First-principles data

formula	symmetry	method	elastic shear modulus [GPa]	Young's modulus E [GPa]
Zr3YN4	Pm-3m	DFT-r2SCAN	160	393